Calculated properties

- Mo2NbTi2 (R-3m): r2SCAN meta-GGA mean atomic volume 16 Å^3/atom
- Co5TiSc4 (P4/mmm): r2SCAN meta-GGA largest atomic magnetic moment 1.25 μB, μ0M 0.13 T, abs(P(EF)) 36 %
- In2Ca2O5 (Pnma): HSE06 hybrid DFT electron complexity factor (HSE06) 1, HSE06 electron effective mass along the lightest direction 0.36 m0, me* (HSE06, heaviest direction) 0.40 m0, minimum vertical separation between the two lowest conduction bands near the CBM (HSE06) 0.72 eV, assured Fermi surface complexity factor for electrons from HSE06 1, assured electron density-of-states effective mass (HSE06) 0.37 m0
- (001) Ga3NiGdGe surface (I4mm): r2SCAN meta-GGA surface formation energy 1.0 J/m2
- Ga3Fe2Mn4 (P-3m1): r2SCAN meta-GGA mean atomic volume 14 Å^3/atom
- Cu2BaTe2 (Pnma): r2SCAN+rVV10 theoretical bandgap 0.7 eV
- MgSm2S4 (Fd-3m): HSE06 hybrid DFT (remark: 4f levels left out) theoretical smallest direct gap 2.48 eV, theoretical electronic band gap Eg with SOC included 2.43 eV
- NdCaTe2 (P4/mmm): r2SCAN+rVV10 mean atomic volume 32 Å^3/atom
- Ba2Ta6O15(TeO3)2 (C2/m): HSE06 hybrid DFT theoretical smallest direct gap 4.45 eV, theoretical electronic band gap Eg with SOC included 4.32 eV
- (111) Sn3Ag3Ge2P6 surface (I-43m): r2SCAN meta-GGA (remark: may be polar) surface formation energy 0.8 J/m2
- epsilon-Ti2N: r2SCAN meta-GGA contribution of {001} to the surface area of the equilibrium crystal shape (ECS) 0.6 %
- MgTi3N4 (I4/mmm), (100) surface: r2SCAN meta-GGA ΔE_ads of undissociated CH4 at the r²SCAN level -0.10 eV
- (221) B2 CoHf surface: r2SCAN meta-GGA work function 3.5 eV
- Be15Zn16HgSe32 (I-4): B3LYP mean atomic volume 21 Å^3/atom
- TmCuW2O8 (P2/c): an optimally tuned hybrid (PBE-based) (remark: 4f levels left out) excess of the minimum direct energy gap over Eg as predicted by the optimally tuned hybrid 0.21 eV, short-range HFX fraction αSR (tuned) 27.5 %, spread of the Wannier function used for tuning 3.08 Å²
- beta-Ga2O3 (C2/m): HSE06 hybrid DFT theoretical smallest direct gap 4.17 eV, density ρ 5.91 g cm⁻³ [experiment: smallest direct gap 4.9 eV (β, ARPES), density 5.95 g/cm³ (β)]
- (102) GaBe2CuSe4 surface (I-42m): r2SCAN+rVV10 surface formation energy 0.6 J/m2
- Nb7Zn16AsN24 (Pm): r2SCANh mean atomic volume 12 Å^3/atom
- NbTa3Se2 (P4mm): rev-vdW-DF2 heat of formation -0.5 eV atom⁻¹
- ZrTi3N4 (Cmmm): r2SCAN meta-GGA density ρ 5.94 g cm⁻³, formation energy with respect to competing phases 53 meV atom⁻¹, crystal binding energy relative to isolated atoms 6.75 eV atom⁻¹, DOS at EF 0.42 per eV per atom
- (311) Ni2ScGe surface (Fm-3m), treated as non-magnetic: r2SCAN meta-GGA (remark: perhaps lowered by a distortion) surface formation energy 1.6 J/m2
- CuAgI2 (I-42d): r2SCAN meta-GGA mean atomic volume 31 Å^3/atom
- IrNiGe2 (Pmn21): r2SCAN meta-GGA total magnetic moment per atom 0.0 μ_B/atom
- Ba3Ir2O7 (I4/mmm): r2SCAN meta-GGA compression modulus 141 GPa